Simulation summary

Mn3PrB4O12 in R32 was studied in PBE+U, where its average volume per atom equals 10.7 A^3/atom.